First-principles data

AgGaS<sub>2</sub> (silver gallium sulfide) in R-3m, +1.5% shear, axes [11-20] and [1-100] by HISS (remark: doubtful) => electron band mass 0.32 m_0
Na<sub>2</sub>MnF<sub>6</sub> (sodium manganese fluoride) in P-31m by MGGAC (remark: doubtful) => electron band mass 4.21 m_0
Sc<sub>4</sub>In<sub>3</sub>N<sub>7</sub> (scandium indium nitride) in I4/mmm, under biaxial strain of +0.5% in the (001) plane by r²SCAN => electron band mass 0.35 m_0
PbZn<sub>4</sub>S<sub>3</sub>Se<sub>2</sub> in Imm2 by r²SCAN (remark: doubtful) => electron band mass 0.75 m_0
CsAgO<sub>2</sub> (cesium silver oxide) in Pmmm by LDA (VWN) => electron band mass 0.87 m_0
C<sub>12</sub>H<sub>18</sub>Cd<sub>2</sub>Cl<sub>4</sub>N<sub>6</sub>S<sub>2</sub> in P-1 by OFR2 (remark: doubtful) => electron band mass 2.97 m_0
orthorhombic SrSnO3 in Pnma, +3.6% shear strain between [001] and [010] by LDA => electron band mass 0.39 m_0
LiAg<sub>2</sub>Cl<sub>3</sub> (lithium silver chloride) in Cmcm by LDA => electron band mass 0.32 m_0
In<sub>2</sub>PbCl<sub>2</sub>Br<sub>2</sub> in C2/m by MS1 => electron band mass 0.66 m_0
C<sub>5</sub>H<sub>10</sub>N<sub>10</sub>O<sub>2</sub> in P-1 by HSE06+D3(BJ) => electron band mass 5.49 m_0
LiTaSe<sub>3</sub> (lithium tantalum selenide) in R3c by r²SCAN => electron band mass 0.47 m_0
BaHfSb<sub>2</sub>O<sub>8</sub> in P-3m1 by optPBE-vdW => electron band mass 0.43 m_0
InBiNb<sub>2</sub>O<sub>8</sub> (indium bismuth niobium oxide) in I-4 by GAM => electron band mass 1.39 m_0
IrSbSe in P21/c by TM => electron band mass 0.69 m_0
C<sub>10</sub>H<sub>24</sub>Cu<sub>2</sub>N<sub>4</sub>O<sub>8</sub> in P-1, external pressure of 8 GPa by rVV10 (remark: not the ground state; doubtful: two programs disagree under rVV10) => electron band mass 2.84 m_0
K<sub>3</sub>AsS<sub>4</sub> in I-43m, in the Rb<sub>3</sub>AsS<sub>4</sub> lattice by MN12-SX => electron band mass 0.40 m_0
ZnGa<sub>2</sub>SnO<sub>6</sub> (zinc gallium tin oxide) in R3, under uniaxial strain of +2% in the [11-20] direction by r²SCAN => electron band mass 0.23 m_0
S<sub>2</sub>As<sub>2</sub>O<sub>9</sub> in P2<sub>1</sub>/c by LDA => electron band mass 1.43 m_0
C<sub>4</sub>F<sub>6</sub> in R-3m by LDA (remark: doubtful) => electron band mass 4.75 m_0
PCl<sub>5</sub> in P2<sub>1</sub>/c by r2SCAN+D3(BJ) => electron band mass 1.18 m_0
Ba4SnH10 in I4/m by HSE06 => electron band mass 0.77 m_0
triclinic Ag2 Be1 Ge1 S1 Te3 in P1 by r²SCAN => electron band mass 0.31 m_0
LaInS<sub>2</sub> (lanthanum indium sulfide) in R-3m, under biaxial strain of +1.5% in the (0001) plane by PBEsol => electron band mass 1.37 m_0
Cs<sub>2</sub>TaOBr<sub>5</sub> in I4mm, in the Cs<sub>2</sub>TaOCl<sub>5</sub> lattice by TASK (remark: doubtful) => electron band mass 1.30 m_0